DFT results

[r2SCAN meta-GGA] CaSi₂B₂O₈ (space group #62): V_zz at the Ca nucleus = 1.25 ×10²¹ V/m², η of the EFG at Ca = 0.65, magnitude of C_Q(Ca) = 1.23 MHz, Ca NQR frequency ν_NQR (highest line) = 0.252 MHz, V_zz at the Si nucleus = 1.01 ×10²¹ V/m², η of the EFG at Si = 0.72
[r2SCAN meta-GGA] Ca2BiPdO6 (space group P21/c): Ca 3d PDOS at E_F (states/eV/Ca atom) = 0.023, Bi 6s PDOS at E_F (states/eV/Bi atom) = 0.27, Bi 6p PDOS at E_F (states/eV/Bi atom) = 0.024, Pd 4d PDOS at E_F (states/eV/Pd atom) = 0.56, O 2p PDOS at E_F (states/eV/O atom) = 0.20
[r2SCAN+rVV10] Y₄SnS₂ (space group #63): bulk modulus B = 80 GPa
[r2SCAN meta-GGA] Sc2Pd4Zn3 (space group C2/m): real permittivity ε′ at 633 nm = -6.2, absorptive part ε_2 of the complex permittivity for 633 nm light = 17
[r2SCAN+U+rVV10] K₄Cu₃Br₁₀ (space group #139): bare plasma frequency ω_pl = 2.20 eV, root-mean-square Fermi velocity = 4.36 ×10⁵ m/s, ρ_0λ product = 48.6 ×10⁻¹⁶ Ω m², lowest free-carrier plasma energy = 0.41 eV, highest plasma frequency ω_p in any direction = 2.68 eV, resistivity × MFP along the best axis = 33.1 ×10⁻¹⁶ Ω m²
[r2SCAN+rVV10] PdClF₃ (space group #1): mean Bader effective charge Q_B of Pd = 1.62 e, mean Bader effective charge Q_B of Cl = 0.05 e, mean Bader effective charge Q_B of F = -0.56 e
[r2SCAN meta-GGA] cesium hexafluorobromate (space group #148): bulk modulus B = 14 GPa
[r2SCAN+rVV10] K₃BiPu₃S₈ (space group #166): volume magnetization μ_0M = 0.39 T, Fermi-level spin polarization = 100 %
[r2SCAN meta-GGA] Sr₃RhAg₂ (space group #62): volume per atom = 30.2 Å3/atom
[r2SCAN meta-GGA] Sc₂IrAl (space group #123): NN Sc–Ir separation = 2.80 Å, NN Sc–Al separation = 2.91 Å
[HSE06 hybrid DFT] C₁₄H₉Cl₂N (space group #2): calculated E_g = 3.32 eV
[r2SCAN+U] Fe₅W(PO₄)₆ (space group #1): magnetic moment per atom = 0.33 Bohr magnetons per atom